Q: What does Stillinger-Weber (force field) give for Zn8S5Se3 (P3m1) (-1% biaxial strain in the (0001) plane)?
A: The volume is 20.7 Å³ per atom.

Task: estimate the LDA result for Al3YO6 (R3, #146) (remark: without LO-TO splitting).
Answer: top optical phonon 764 cm⁻¹